Computed values

## Ir1 Pd1 Sn1 Zn1 (#119), neutral V_Ir center, 32-atom simulation cell, with respect to the elemental phases
HSE06 hybrid DFT results
remark: doubtful: it includes the strain energy of another functional's geometry
formation energy E_f: 0.93 eV

## Ir3 S2 (#155)
OFR2 results
D(E) averaged from about 0.4 eV below to about 0.4 eV above EF: 0.706 states/eV per atom

## CdZnSi2As4 (I-4), Ag substituting for Cd, 1 in 5
HSE06 hybrid DFT results
theoretical maximum gap around the Fermi energy: 1.475 eV
theoretical E_LUMO − E_HOMO: 0.000 eV

## Na4AgI5 (R-3m), neutral I vacancy (site 1 of 3), 30-atom cell, from the pure elements
r2SCAN meta-GGA results
formation energy E_f: 4.01 eV

## Ba1 Ir1 Zr1 (#129), neutral V_Ba center, cell size N_atoms = 24
r2SCAN meta-GGA results
mean outward displacement of first-shell atoms from the defect site: -0.068 Å
displacement d_max of the most displaced host atom: 0.282 Å

## As1 Sn1 (#107), neutral V_As center, cell size N_atoms = 32
WC results
D(E) averaged from about 0.4 eV below to about 0.4 eV above EF: 0.329 states/eV per atom

## Pd4Au3Al (I4/mmm), neutral Au vacancy (next to 4 Al and 8 Pd), 32-atom cell
DFT (PBEsol) results
D(E) averaged from about 0.4 eV below to about 0.4 eV above EF: 0.426 states/eV per atom

## PtIn2 (I4/mcm)
HSEsol+SOC results
D(E) averaged from about 0.2 eV below to about 0.2 eV above EF: 0.337 states/eV per atom

## Rh1 Ru3(100) slab (#44), 8.1 Å thick
r2SCAN meta-GGA results
mean distance to the closest neighbouring atom: 2.562 Å
slab thickness between the outermost nuclei: 6.646 Å
minimum interatomic distance: 2.539 Å

## Ni6 Sc2 Si1(0001) slab (#164), 5.3 Å thick
r2SCAN meta-GGA results
D(E) averaged from about 0.2 eV below to about 0.2 eV above EF: 0.704 states/eV per atom

## Cd1 Cl6 V2 (#12)
HSE06 hybrid DFT results
remark: not the ground state
net magnetic moment μ: 0.67 Bohr magnetons per atom

## Ir1 Sc1 Ti1, slab cut parallel to the (001) plane, approximately 8 Å thick, indexed in the ordered unit cell, with La on the outermost Sc sites
r2SCAN meta-GGA results
D(E) averaged from about 0.2 eV below to about 0.2 eV above EF: 0.844 states/eV per atom
spin polarisation near the Fermi level: -3.82 %
highest spin magnetic moment among all atomic sites: 0.558 μB

## As5 Sc6 Te1 (#12), neutral Te_As center (site 1 of 3), 36-atom simulation cell, with respect to the elemental phases
PET-OMat-S (machine-learned potential) results
formation energy E_f: 0.51 eV

## Pb6 S2 Se1 Te3 (#12), neutral V_Pb center (site 2 of 2), cell size N_atoms = 36
r2SCAN meta-GGA results
mean outward displacement of first-shell atoms from the defect site: 0.100 Å
displacement d_max of the most displaced host atom: 0.316 Å

## MnPt3O6 (Cmmm), neutral O vacancy (4-fold site), 30-atom cell
HSE06 hybrid DFT results
remark: not the ground state
theoretical maximum gap around the Fermi energy: 0.275 eV
theoretical E_LUMO − E_HOMO: 0.275 eV
net spin magnetisation per cell: 13 μB
highest spin magnetic moment among all atomic sites: 4.572 μB

## Co1 O4 Pt1 (#109), Al_Co center, 1/4 substitution
HISS results
D(E) averaged from about 0.4 eV below to about 0.4 eV above EF: 0.057 states/eV per atom
spin polarisation near the Fermi level: -97.87 %
net spin magnetisation per cell: 4 μB
highest spin magnetic moment among all atomic sites: 0.396 μB